DFT results

We ran MACE-MPA-0 (machine-learned potential) on the neutral Ca self-interstitial (Caᵢ) in intermetallic Ca₂ZnSn (P4/mmm) (32-atom supercell, elemental reference states) (remark: doubtful) and found that its defect formation enthalpy ΔHf is 1.12 eV.

We ran r2SCAN+D3(BJ) on a nanosheet of ordered SnS₁.₆Se₀.₄ (C2/m) (number of layers: 2) and found that its direction-averaged hole mass mh (harmonic mean) is 0.446 m_e.

When Cd₂OSe(100) surface (Pnma) (slab thickness = 12.0 Å) is calculated with r2SCAN meta-GGA, the E_vac − E_CBM is 4.65 eV.

When intermetallic TaPd₂(100) surface (Immm) (slab thickness = 7.1 Å) is calculated with r2SCAN meta-GGA, the density of states N(E) averaged over approximately EF ± 0.2 eV is 0.749 states/eV per atom.